A Br atom (bonded to Ti, and to 2 Ru of the surface; Br-Ti 2.86 Å, Br-surface Ru 2.61 to 2.62 Å) of intact adsorbed TiBr4 on Ru(0001), with a quarter layer of O in hcp hollows (2×2) (coverage 0.99 per nm²) was studied in RPBE ΔSCF on r2SCAN+rVV10 geometries (remark: its lab check passed, but had no case like this; partly dissociated, with a bond stretched by over 18%; at best metastable, as a reacted form is lower; a bond of the surface opens), where its core-level Br 3d5/2 binding energy (from the Fermi level, calibrated to one measured line) equals 69.06 eV. Within r2SCAN ΔSCF on r2SCAN+rVV10 geometries, a Br atom (bonded to Hf, and to Zr of the surface; accepting an H bond from O; one of 2 alike) of intact adsorbed HfBr4 on hydroxylated monoclinic ZrO2 (-111) facet with 4.5 μ-OH groups per nm² (coverage 0.75 per nm²) (remark: its lab check passed, but had no case like this; a bond of the surface opens) is found to have a core-level Br 3d5/2 binding energy (from the vacuum level of the adsorbate-free surface, calibrated to one measured line) of 73.72 eV. A Br atom (bonded to Ti, and to Si and Co of the surface; one of 2 alike) of intact adsorbed TiBr4 on bare CoSi2(111), ending in a Si-Co-Si trilayer (coverage 0.91 per nm²) was studied in r2SCAN ΔSCF on r2SCAN+rVV10 geometries (remark: its lab check passed, but had no case like this; partly dissociated, with a bond stretched by over 18%; at best metastable, as a reacted form is lower), where its core-level Br 3d5/2 binding energy (from the Fermi level, calibrated to one measured line) equals 69.16 eV. Within r2SCAN ΔSCF on r2SCAN+rVV10 geometries, a Br atom (bonded to 2 Hf of the surface) of reacted SiBr4 (split into Br3Si (on Hf and O) and Br (on Hf)) on bare (-111) surface of monoclinic HfO2 (coverage 0.76 per nm²) (remark: its lab check passed, but had no case like this; other products may be lower) is found to have a core-level Br 3d5/2 binding energy (from the vacuum level of the adsorbate-free surface, calibrated to one measured line) of 73.55 eV.